Computed values

Q: What does LAK on r2SCAN geometries give for an O atom (neighbours Zn at 1.90 Å (which has 3 O), Zn at 1.90 Å (3 O), Zn at 1.95 Å (4 O); 2.81 Å from the defect) at an O vacancy holding one H (charge +1; as H on metal; the missing O was bonded to 1 In and 2 Zn; nearest metals In at 1.9 Å, Zn at 2.2 Å, Zn at 2.3 Å, Zn at 3.3 Å and In at 4.1 Å) in amorphous InGaZnO4 of low density (5.24 g/cm³) (remark: such values missed their lab check; a learned potential made the glass; includes a lasting rearrangement of the glass)?
A: The quadrupole coupling C_Q of ¹⁷O is 5.00 MHz and the field-gradient asymmetry η is 0.52.

Q: What does TASK give for fluorite-type Ga₂Au (remark: not checked against measurements)?
A: The ballistic conductance per area (across the (001) plane) is 0.670 ×10¹⁵ S/m², the ballistic conductance per area (across the (110) plane) is 0.668 ×10¹⁵ S/m², the ballistic conductance per area (across the (111) plane) is 0.694 ×10¹⁵ S/m² and the ballistic conductance per area (mean over all planes) is 0.677 ×10¹⁵ S/m².

Task: estimate the HSE06 result for the carbon-hydrogen pair (C_{Si}–Hᵢ) in 4H-carborundum (h configuration on the Si sublattice, M(q = +1) = 0 μ_B, M(q = 0) = 1 μ_B, with the q = +1 state metastable) (remark: such values missed their lab check).
Answer: emission width at 0 K (electron capture at charge +1) 0.40 eV and emission width at 0 K (hole capture at charge 0) 0.41 eV

Q: What does HSE06 (relaxed in HSE06) give for self-trapped holes (a peroxide at charge +2) in amorphous In-Zn oxide (In:Zn = 1:3) (remark: a learned potential made the glass; not checked against measurements, and a related check on crystals missed)?
A: The standard deviation over sites at the top of the valence band of the effective correlation energy U is 0.21 eV.

Q: What does HSE06 ΔSCF give for the mean line of the regular O atoms inside the amorphous HfO2 in a stack of amorphous HfO2 on amorphous In3GaZn2O8 (remark: one small model of the interface; includes this model's interface dipole)?
A: The core-level O 1s binding-energy shift (relative to the mean line inside the amorphous In3GaZn2O8) is -0.16 eV.

Q: What does harmonic transition-state theory on r2SCAN+rVV10//rev-vdW-DF2 give for the reaction Rh(MeCp)(chd)* + O* → Rh(cyclo[CH2CHCHCHCHCH])(MeCp)* + OH* on Rh(211) (chd: 1,3-cyclohexadiene) (remark: the same calculation in rev-vdW-DF2 missed its lab check on barriers; a bond is so stretched that an adsorbate may be little more than its pieces; the slab's lower magnetic state isn't used)?
A: The log10 of the backward rate constant in s⁻¹ (300 °C, per site at unit coverages) is -18.4.

Q: What does LAK on r2SCAN geometries give for an O atom (bonded to 1 Ga and 3 Zn at 1.87 to 2.06 Å) (the lower in coupling of 2 such) in Ga-Zn-O in the amorphous phase (Ga:Zn at. ratio 1:5) (undefected host, quenched structure no. 1) (remark: such values missed their lab check; a learned potential made the glass)?
A: The quadrupole coupling C_Q of ¹⁷O is -1.93 MHz.

Task: estimate the r2SCAN ΔSCF on r2SCAN+rVV10 geometries result for a C atom (in C12H15Ru; bonded to H, 2 C and Ru; one of 7 alike) of reacted (benzene)(1,3-cyclohexadiene)ruthenium (turned into C12H15Ru (with H from the slab, on Si)) on Si₀.₅Ge₀.₅(100)(2×1) surface with one hydrogen atom bonded to each end of every dimer (θ = 0.82 nm⁻²) (remark: its lab check passed, but had no case like this; one random arrangement of the alloy; other products may be lower).
Answer: core-level C 1s binding energy (from the vacuum level of the adsorbate-free surface, calibrated to one measured line) 289.36 eV

Task: estimate the ωB97M-V//PBE0-D3(BJ) result for the gas-phase reaction Al(EtCp) → AlH + cyclo[C(CHCH3)CHCHCHCH] (remark: not checked against measurements).
Answer: reaction enthalpy at 298 K 294.9 kJ/mol

Task: estimate the rev-vdW-DF2 result for Co adatom layer on CoAl(110) terminated by both Al and Co atoms (slab area 0.91 × 10⁻¹⁴ cm² per cell).
Answer: work function (17.6 per nm²) 5.24 eV and mean Bader charge per adsorbate (17.6 per nm²) -0.25 e

Q: What does r2SCAN+rVV10 with PBEsol's Born charges and ε∞ give for (La, Al) co-substituted perovskite CaTiO₃ (3 La on Ca sites and 3 Al on Ti sites per 8 formula units) (one special quasirandom structure, stress-free geometry, space group P1, pseudocubic a ≤ b ≤ c, mechanically clamped single domain at 0 K) (remark: this method missed its lab check; the perovskite cell's tilts and polarity may come from its cation order; the cell is polar, so this may be a frozen ferroelectric's response; r2SCAN+rVV10 overestimates undoped CaTiO3's permittivity)?
A: The permittivity between fields of ±1 MV/cm (along a) is 66.4, the polarization induced by 1 MV/cm (along a, in the stiffer sense) is 5.71 μC/cm², the energy density stored at 1 MV/cm (along a, in the stiffer sense) is 2.75 J/cm³, the polarization induced by 1 MV/cm (along a, in the softer sense) is 5.88 μC/cm² and the energy density stored at 1 MV/cm (along a, in the softer sense) is 2.85 J/cm³.

Q: What does RPBE//rev-vdW-DF2 give for the reaction SiN(CH3)2* → N(CH3)2* + Si* on Co/Si-terminated CoSi(100) (remark: not checked against measurements)?
A: The reaction energy (each species adsorbed separately) is -0.22 eV.